- macedonite (lead titanate), +2% biaxial strain in the (001) plane: DFT-PBEsol (remark: doubtful) average in-plane stress (tensile positive) 3.284 GPa
- CuAu-ordered GaAlN2 [P-4m2], +0.5% biaxial strain in the (001) plane: DFT-PBEsol (remark: doubtful) average in-plane stress (tensile positive) 1.151 GPa